DFT results

K2Li4BiSb in #25, -0.75% uniaxial strain along [001] by DFT-r2SCAN → energy relative to the unstrained cell 0.061 meV/atom, uniaxial stress, positive in tension -0.093 GPa
Hg2Mg2Se3Te in #115, +0.8% biaxial strain in the (100) plane by DFT-PBEsol → energy relative to the unstrained cell 0.765 meV/atom, mean in-plane stress, positive in tension 0.546 GPa
Ga3AlAs2Sb2 in #160, +2% uniaxial strain along [1-100], other dimensions held by DFT-PBEsol → energy relative to the unstrained cell 3.075 meV/atom, uniaxial stress, positive in tension 1.950 GPa
Hf4PtPd in #123, +2.4% uniaxial strain along [001], other dimensions held by r2SCAN+SOC (remark: doubtful) → energy relative to the unstrained cell 5.629 meV/atom
GaAl3P3Sb in Cm, -3% uniaxial strain along [010], other dimensions held by PET-OMat-S (machine-learned potential) → energy relative to the unstrained cell 8.097 meV/atom, uniaxial stress, positive in tension -3.713 GPa
2H-SiC in P63mc, -1.5% biaxial strain in the (11-20) plane by Tersoff (force field) → energy relative to the unstrained cell 8.443 meV/atom, mean in-plane stress, positive in tension -9.179 GPa
B2PAs in #115, -3.6% uniaxial strain along [100], other dimensions held by rMS-RPBEl → energy relative to the unstrained cell 20.39 meV/atom, uniaxial stress, positive in tension -14.53 GPa
magnesium nitride in #194, -2.25% biaxial strain in the (0001) plane, other dimensions held by SevenNet-0 (machine-learned potential) → energy relative to the unstrained cell 13.49 meV/atom, mean in-plane stress, positive in tension -7.876 GPa
HgGa4P4Te in #160, -2.4% biaxial strain in the (0001) plane by DFT-HSE06 → energy relative to the unstrained cell 13.80 meV/atom, mean in-plane stress, positive in tension -4.220 GPa
BaCaZnTe3 in #63, +6.75% shear strain between [001] and [100] by DFT-r2SCAN → energy relative to the unstrained cell 9.541 meV/atom, shear stress 1.337 GPa
InAl3N4 in #156, +3% uniaxial strain along [0001], other dimensions held by DFT-PBEsol → energy relative to the unstrained cell 10.99 meV/atom, uniaxial stress, positive in tension 10.17 GPa
Cd2SiS4 in #121, +3% uniaxial strain along [100] by vdW-DF3-opt1 → energy relative to the unstrained cell 1.863 meV/atom, uniaxial stress, positive in tension 0.851 GPa
Mo3S3Se2Te in P3m1, +1.6% uniaxial strain along [1-100], other dimensions held by GFN1-xTB (tight binding) (remark: doubtful: it relaxed to a cell whose proportions differ from the given one's by over 8%) → energy relative to the unstrained cell 2.048 meV/atom, uniaxial stress, positive in tension 2.142 GPa
Hf2InN in #194, +2% biaxial strain in the (11-20) plane by PET-MAD-S 1.6 (machine-learned potential) → energy relative to the unstrained cell 10.15 meV/atom, mean in-plane stress, positive in tension 4.663 GPa
Sc3In3Ga2N8 in #10, -1.2% biaxial strain in the (010) plane by r2SCAN+D3(BJ)+SOC → energy relative to the unstrained cell 4.475 meV/atom, mean in-plane stress, positive in tension -5.399 GPa
pyroxene-type BiGaO3, -1.2% uniaxial strain along [001] by DFT-PBEsol → energy relative to the unstrained cell 0.395 meV/atom, uniaxial stress, positive in tension -0.763 GPa
Ba2HfZrO6 in #123, -2.4% biaxial strain in the (001) plane, other dimensions held by PET-OMat-S (machine-learned potential) → energy relative to the unstrained cell 22.23 meV/atom, mean in-plane stress, positive in tension -10.56 GPa
beta-magnesium silver antimonide, +2.25% biaxial strain in the (100) plane by CHGNet 0.3.0 (machine-learned potential) → energy relative to the unstrained cell 2.851 meV/atom, mean in-plane stress, positive in tension 0.863 GPa
Ca2YS3 in #164, -1.5% uniaxial strain along [0001] by PET-OMat-S (machine-learned potential) → energy relative to the unstrained cell 1.444 meV/atom, uniaxial stress, positive in tension -1.367 GPa
SiTe in Cmc21, -1% biaxial strain in the (010) plane by rVV10 → energy relative to the unstrained cell 1.613 meV/atom, mean in-plane stress, positive in tension -0.860 GPa
CdZn4S5 in #160, +3.6% shear strain between [0001] and [11-20] by DFT-PBEsol → energy relative to the unstrained cell 2.004 meV/atom, shear stress 0.882 GPa
Sn6STe5 in #164, -4.5% biaxial strain in the (10-10) plane, other dimensions held by DFT-r2SCAN → energy relative to the unstrained cell 46.64 meV/atom, mean in-plane stress, positive in tension -5.828 GPa
hafnium germanate in #65, +1% biaxial strain in the (001) plane by MACE-MPA-0 (machine-learned potential) → energy relative to the unstrained cell 2.172 meV/atom, mean in-plane stress, positive in tension 3.068 GPa
KAlSeTe in #24, +2.4% uniaxial strain along [010] by DFT (LDA) → energy relative to the unstrained cell 2.320 meV/atom, uniaxial stress, positive in tension 1.019 GPa
Zn2CdHgS3Se in #6, +2.4% biaxial strain in the (001) plane by PET-OMAD-S (machine-learned potential) → energy relative to the unstrained cell 7.815 meV/atom, mean in-plane stress, positive in tension 2.278 GPa
Pb2Cd2S3Te in #6, +4.5% uniaxial strain along [010] by vdW-DF3-opt1 → energy relative to the unstrained cell 5.641 meV/atom, uniaxial stress, positive in tension 1.364 GPa
In3AlAs4 in #156, -0.75% biaxial strain in the (0001) plane by DFT-PBEsol → energy relative to the unstrained cell 1.195 meV/atom, mean in-plane stress, positive in tension -0.965 GPa
Cu2SiO4 in I-42d, +1.6% biaxial strain in the (001) plane by DFT-PBEsol (remark: doubtful) → energy relative to the unstrained cell 1.477 meV/atom
wurtzite magnesium selenide in #186, -1% biaxial strain in the (0001) plane by DFT-r2SCAN → energy relative to the unstrained cell 1.402 meV/atom, mean in-plane stress, positive in tension -0.865 GPa
gamma-germanium nitride in #227, +2% uniaxial strain along [001], other dimensions held by rMS-RPBEl → energy relative to the unstrained cell 2.677 meV/atom, uniaxial stress, positive in tension 5.978 GPa
InSbSeTe2 in C2/m, +3% uniaxial strain along [010], other dimensions held by r2SCAN+D3(BJ) → energy relative to the unstrained cell 5.748 meV/atom, uniaxial stress, positive in tension 1.945 GPa
Ta2PtPd in Cmmm, +1.5% biaxial strain in the (001) plane, other dimensions held by DFT-r2SCAN (remark: doubtful) → energy relative to the unstrained cell 12.77 meV/atom